{"formula": "β-ZrF₄ (-111) surface", "case": "ligand transfer F* + SiCl4 → Cl* + SiFCl3, which hands Cl to a top Zr atom (originally bonded to 6 F), lateral cell area of 1.80 nm²", "xc": "HSE06-D3(BJ)//r2SCAN+rVV10", "remark": "r2SCAN+rVV10 missed its lab check on barriers", "barrier height measured from the adsorbed state [eV]": 1.03, "E_TS − E_separated reactants [eV]": 0.45, "reverse barrier from the adsorbed products [eV]": 1.13, "overall activation barrier including product desorption (maximum energy increase from any state to a subsequent one) [eV]": 1.03}
{"formula": "H/Ge(111)", "case": "reaction SnCl4(g) + H* → SnCl3* + HCl(g) (exchange with a surface group; the two bonds swap partners) at a surface Ge atom, 1.25 nm² slab cell", "xc": "HSE06-D3(BJ)//r2SCAN+rVV10", "remark": "not checked against measurements; a lower path may exist", "ΔE‡ (from the adsorbed state) [eV]": 1.53, "E_TS − E(separated reactants) [eV]": 1.02, "reverse barrier from the adsorbed products [eV]": 2.08, "effective energy barrier including the desorption step (largest climb from any state to any later state) [eV]": 1.53}
{"formula": "α-cristobalite SiO2(101) with 4.9 single silanols per nm²", "case": "reaction O-Si(nPr)(OMe)2* + H → O-Si(OMe)2* + C3H8 (ligand's removal by a hydrogen atom; following O-H* + Si(nPr)(OMe)3 → O-Si(nPr)(OMe)2* + MeOH; the grafted Si is bonded to one O of the surface), 1.63 nm² cell", "xc": "rev-vdW-DF2//r2SCAN+rVV10", "remark": "not checked against measurements", "ΔE‡ (from the adsorbed state) [eV]": 1.03, "E_TS − E(separated reactants) [eV]": 1.00, "reverse barrier from the adsorbed products [eV]": 1.81, "effective energy barrier including the desorption step (largest climb from any state to any later state) [eV]": 1.03}
{"formula": "adsorbate-free Si₀.₅Ge₀.₅(001)-(2×1) with its in-plane lattice constrained to that of Si (−2.0%)", "case": "reaction Ge (adatom) + Si (top layer) → Ge (top layer) + Si (adatom) (an adatom's exchange into the top layer), 2.36 nm² slab cell", "xc": "HSE06-D3(BJ)//r2SCAN+rVV10", "remark": "not checked against measurements; one random arrangement of the alloy", "energy barrier [eV]": 1.28, "reverse barrier [eV]": 1.00}
{"formula": "amorphous Si3N4 with 4.3 NH2 and 4.3 NH per nm²", "case": "reaction Mo(MeCp)(CO)2(NO) → Mo(MeCp)(CO)(NO)* + CO (Mo(MeCp)(CO)2(NO) = dicarbonyl(methylcyclopentadienyl)(nitrosyl)molybdenum), 1.16 nm² cell", "xc": "ωB97M-V//r2SCAN+rVV10", "remark": "r2SCAN+rVV10 missed its lab check on barriers; its edge-sharing tetrahedra may be unusually reactive; one patch of a glass that a learned potential made; the slab has a lower form", "barrier height measured from the adsorbed state [eV]": 1.16, "energy of the transition state with respect to the separated reactants [eV]": 0.19}
{"formula": "Cl-terminated Si(001)-(2×1) under −3.0% biaxial strain", "case": "reaction SiH4(g) + Cl* → H* + SiH3Cl(g) (exchange with a surface group; the two bonds swap partners) at a surface Si atom, 2.22 nm² slab cell", "xc": "ωB97M-V//r2SCAN+rVV10 with a CCSD(T) cluster correction", "remark": "not checked against measurements", "ΔE‡ (from the adsorbed state) [eV]": 1.82, "E_TS − E(separated reactants) [eV]": 1.69, "reverse barrier from the adsorbed products [eV]": 1.56}
{"formula": "H-covered 4H-SiC(0001) with bilayer steps", "case": "reaction SiH3(g) + H* → SiH4(g) (abstraction by a radical) at a surface C atom at a step's edge, 2.62 nm² cell", "xc": "r2SCAN+rVV10", "remark": "this method missed its lab check on barriers; a barrierless path may exist", "ΔE‡ (from the adsorbed state) [eV]": 0.65, "E_TS − E(separated reactants) [eV]": 0.44, "reverse barrier from the adsorbed products [eV]": 0.22, "effective energy barrier including the desorption step (largest climb from any state to any later state) [eV]": 0.65}
{"formula": "clean (110) surface of molybdenum", "case": "reaction Ru(EtCp)(dmpd) → Ru(dmpd)* + EtCp* (Ru(EtCp)(dmpd) = (2,4-dimethylpentadienyl)(ethylcyclopentadienyl)ruthenium), lateral cell area: 1.12 nm²", "xc": "r2SCAN+rVV10", "remark": "this method missed its lab check on barriers; a higher saddle may lie on the way; crowded by its periodic images; the adsorbed molecule has a nearly broken bond", "barrier height measured from the adsorbed state [eV]": 2.02}